Calculated properties

* tetragonal Bi8Rb4SrW52Zr8 [No. 123]: PBEsol net spin moment 0.0 Bohr magnetons per atom